Calculated properties

Formula; Symmetry; Method; ΔEf [eV per atom]; measured
BiSb2Se2; C2/m, No. 12; r2SCAN+D4; -0.25; -
rock-salt LaTe; Fm-3m; DFT (PBE); -1.59; formation enthalpy -279.2 kJ/mol (298 K, Knudsen effusion mass spectrometry)
Mg3Sn13; Im-3m, No. 229; DFT (PBE); 0.00; -
MnBe; Pm-3m, No. 221; DFT (PBE); -0.08; -
MgIrAl; Pnma, No. 62; r2SCAN meta-GGA; -0.61; -
Co2HfSi; P63/mmc, No. 194; r2SCAN meta-GGA; -0.50; -
BiUO4; R-3m, No. 166; r2SCAN meta-GGA; -2.61; -
B2 VTc; -; r2SCAN meta-GGA; -0.45; -
Ti2WAl; P4/mmm, No. 123; r2SCAN meta-GGA; -0.29; -
Na2Bi; P6/mmm, No. 191; r2SCAN meta-GGA; -0.41; -
Hf3O4NCl; P-3m1, No. 164; DFT (PBE); -2.84; -
TlSnF3; Cc; r2SCAN+rVV10; -2.24; -
Ta3SI7; P63mc; r2SCAN+rVV10; -0.66; -
SnI2; Pnma, No. 62; r2SCAN+rVV10; -0.51; SnI2 (C2/m): formation enthalpy -143.5 kJ/mol (298 K)
As; Cmmm, No. 65; DFT (PBE); 0.17; As (yellow): formation enthalpy 0.151 eV/atom (relative to grey arsenic)
KLi2TaO4; Ama2, No. 40; r2SCAN meta-GGA; -2.60; -
PaCoGeH2; P-6m2, No. 187; r2SCAN+rVV10; -0.39; -
C5H10N2S2; C2/c; r2SCAN+D4; -0.04; -
CoFeCrO4; Imma, No. 74; r2SCAN+U; -1.85; -
Gd2IrIn8; P4/mmm; r2SCAN meta-GGA; -0.50; -
CaCd2MnTe4; Pmn21, No. 31; r2SCAN+rVV10; -0.77; -
Ba2YO3Cl; P4/nmm, No. 129; r2SCAN meta-GGA; -3.26; -
La4CoI5; C2/m; r2SCAN+U+rVV10; -1.19; -
Y5Fe2O12; C2/m, No. 12; r2SCAN+U; -3.06; -